Simulation summary

| Crystal | Case | Method | Remark | EB(Mo 3d5/2) (EF = 0, calibrated to one experimental line) [eV] | Mo 3d5/2 binding energy shift relative to the substrate peak [eV] |
|---|---|---|---|---|---|
| Mo(110) with half a monolayer of O adsorbed at three-fold hollows in a (2×1) pattern | surface Mo atom (bonded to O and 10 Mo, and to 2 O of the adsorbate; 1.1 Å below the adsorbate-free surface's top heavy atom; one of 3 alike) beside intact adsorbed RuO4, areal coverage of 0.89 per square nanometer | RPBE ΔSCF on r2SCAN+rVV10 geometries | its lab check passed, but had no case like this; partly dissociated, with a bond stretched by over 18%; at best metastable, as a reacted form is lower; a bond of the surface opens | 228.39 | 0.49 |